Simulation summary

crystal & symmetry & theory & Poisson's ratio (Hill average) & longitudinal speed of sound in a polycrystal [km/s] & transverse speed of sound in a polycrystal [km/s] & elastic Debye temperature [K] & experiment \\
\hline
BaPbTaNbO$_6$ & F$\bar{4}$3m & GGA-PBEsol & 0.355 & 5.594 & 2.655 & 374.8 & - \\
Ni$_3$Fe intermetallic & P6$_3$/mmc & HSE & 0.394 & 5.085 & 2.126 & 319.8 & Ni3Fe (phase not stated): Debye temperature = 400 K (calorimetric, approximate value, specific heat) \\
AuPbAs (gold lead arsenide) & P2$_1$3 & HSE & 0.410 & 2.801 & 1.093 & 128.4 & - \\
Sc$_3$Ni$_2$Cd intermetallic & P4/mmm & HSE & 0.261 & 5.245 & 2.984 & 377.8 & - \\
CoPtAgCu intermetallic & Pmm2 & r²SCAN & 0.373 & 4.271 & 1.923 & 267.4 & - \\
Hf6SnSi & Pm-3 & HSE & 0.323 & 3.856 & 1.970 & 239.0 & - \\
L12 Au$_3$Cu & - & HSE & 0.392 & 3.337 & 1.405 & 186.6 & - \\
Hf3NbN & Pm-3m & r²SCAN & 0.264 & 4.996 & 2.830 & 361.1 & - \\